Simulation summary

| Formula | Symmetry | Case | Method | Remark | Total spin population on the Hf atoms [electrons] | Total spin population on the In atoms [electrons] | Total spin population on the O atoms [electrons] | Total spin population on the Sn atoms [electrons] |
|---|---|---|---|---|---|---|---|---|
| monoclinic hafnium dioxide | P2_1/c | indium-tin pair (In(Hf)–Sn(Hf)), defect charge 0, electron spin 1/2, point symmetry ~C1 | DD-PBE0 on HSE06 geometries | a lower, rearranged state exists | -0.03 | 0.00 | 1.03 | 0.00 |